## HgCo2Cl6 in C2/c
r²SCAN+U+rVV10 results
V/N: 25.1 Å³ per atom

## Nb3Mo3SnSi in R3
DFT-r2SCAN results
n(Nb 4d) per atom summed over filled states: 4.3
normalized first moment of the occupied Nb 4d projected density of states about E_F: -2.36 eV
n(Mo 4d) per atom summed over filled states: 5.3
normalized first moment of the occupied Mo 4d projected density of states about E_F: -2.32 eV
n(Sn 5s) per atom summed over filled states: 1.1
normalized first moment of the occupied Sn 5s projected density of states about E_F: -8.90 eV

## TaNSe in R-3m
DFT-HSE06 results
theoretical E_gap: 0.59 eV

## Al2 Ba1 Ge2 Li2 in R-3m
DFT-r2SCAN results
Bader partial charge averaged over Li sites: 0.85 e
Bader partial charge averaged over Ba sites: 1.23 e
Bader partial charge averaged over Al sites: 0.73 e
Bader partial charge averaged over Ge sites: -2.19 e

## As2 K4 O16 U3 in P21/c
r²SCAN + spin-orbit coupling results
spin-orbit-induced spin splitting in the valence band: 0.00 meV
α (VB spin splitting): 0.00 eV Å
energy separation of the spin-split conduction bands: 0.00 meV
conduction-band spin-splitting coefficient α: 0.00 eV Å

## Li1 Na1 Nb2 Te4 in P-3m1
DFT-r2SCAN results
first-neighbor distance r(Nb–Te): 2.82 angstrom
first-neighbor distance r(Li–Te): 2.91 angstrom
first-neighbor distance r(Na–Te): 3.16 angstrom

## Al4 Au3 Si1 Sr2 in P-4m2
DFT-r2SCAN results
reflectance trough wavelength: 410 nm
reflectance at the dip minimum: 48 %

## Co1 La1 in P63/mmc
DFT-r2SCAN results
magnetic moment: 0.00 Bohr magnetons per atom

## CaAu5Ga in I-4m2
DFT-r2SCAN results
V/N: 19.1 Å³ per atom

## Ag2 F8 Mg1 in P21/c
DFT-r2SCAN results
ΔE_f: -1.89 eV per atom

## Ag1 Na2 O4 Pt1 in P2/m
DFT-r2SCAN results
asymptotic Curie temperature: 9.4 K

## Cu1 Si2 Y1 in P21/m
DFT-r2SCAN results
Y 4d contribution to N(E_F) in states per eV per Y atom: 0.22
Cu 3d contribution to N(E_F) in states per eV per Cu atom: 0.047
Si 3p contribution to N(E_F) in states per eV per Si atom: 0.11

## Nb4CoAs in P4/mcc
DFT-r2SCAN results
Bader partial charge averaged over Nb sites: 0.63 e
Bader partial charge averaged over Co sites: -1.32 e
Bader partial charge averaged over As sites: -1.20 e

## Au1 Ca2 Ge2 Si1 in Fmmm
DFT-r2SCAN results
density of states at the Fermi energy: 0.14 per eV per atom

## Ba5Ga6O14 in Cmc21
DFT-r2SCAN results
Bader partial charge averaged over Ba sites: 1.59 e
Bader partial charge averaged over Ga sites: 1.89 e
Bader partial charge averaged over O sites: -1.38 e

## Cs2DyTmSe4 in P2/m
r²SCAN+rVV10 shifted to the HSE06 gap results
long-wavelength refractive index: 2.29
ε_inf: 5.24
n at 589 nm: 2.43
long-wavelength refractive-index anisotropy: 0.065
589 nm birefringence: 0.092
optical absorption edge at 1 μm⁻¹ (direct transitions only): 3.31 eV